Simulation summary

Q: What does HISS+SOC give for tetragonal NbSnTa(1 0 0) surface (I4mm, No. 107) (3.5 Å thick layer) (remark: doubtful: it includes the strain energy of another functional's geometry)?
A: The surface formation energy is 2.28 J m-2.

Q: What does LDA give for Ga replacing As in monoclinic AsSbSe2Y4 (P2/m, No. 10) (1-in-4 replacement) (remark: doubtful: it includes the strain energy of another functional's geometry)?
A: The substitution energy E_sub is 2.09 eV.

Task: estimate the SCAN+rVV10 result for a neutral S vacancy (site 7 of 7) in monoclinic Mo3S7TeW (Pm, No. 6) (24-atom simulation cell, with respect to the elemental phases) (remark: doubtful: it includes the strain energy of another functional's geometry).
Answer: energy of formation 3.42 eV

Task: estimate the r2SCAN+D3(BJ) result for Sb4Sc3BiSe6Te6 (Pm).
Answer: volume per atom 28.7 Å^3/atom

Task: estimate the PBEsol result for monoclinic Cu2MgSSiTe3 (Pc, No. 7) (remark: doubtful).
Answer: direction-averaged hole mass mh (harmonic mean) 0.384 m₀

Q: What does LDA give for monoclinic Ag4AlAu3Cu (Cm, No. 8)?
A: The calculated energy band gap is 0.00 eV.

Q: What does r²SCAN give for the (010) surface of RuIrO4 (Cmmm) (12.6 Å film)?
A: The average nearest-neighbor distance ⟨dNN⟩ is 1.946 Å, the height difference between the highest and lowest nuclei in the film is 12.03 Å and the minimum interatomic distance is 1.881 Å.

Q: What does v2-sregTM give for the neutral H interstitial in monoclinic BeCl3Rb (C2/m, No. 12) (supercell size: 30 atoms)?
A: The total spin moment per cell is 1 μ_B.